| formula | case | method | remark | d(Fe–B) to the closest B atom [Å] | Fe–B distance (2nd to 3rd nearest B atoms) [Å] | 4th shortest Fe–B interatomic distance [Å] | d(Fe–As) to the closest As atom [Å] | Fe–As distance (2nd to 3rd nearest As atoms) [Å] | interatomic distance r between Fe and its 4th–5th closest As atoms [Å] |
|---|---|---|---|---|---|---|---|---|---|
| cubic BAs | iron at an interstitial site (Fe_i), q = +1, 3 unpaired spins | PBEsol | its small supercell probably lowers the symmetry; rough, as its electronic state depends on the k-points | 2.10 | 2.10 | 2.12 | 2.43 | 2.48 | 2.48 |